DFT results

## Rb2CuAuI4Br2 (Fmmm, No. 69)
PBEsol results
mean electron mass: 0.23 electron masses

## Bi2Sb2STe5 (P2/m, No. 10)
sX-LDA results
remark: doubtful: the gap is so narrow that the bands may be inverted
mean electron mass: 0.10 electron masses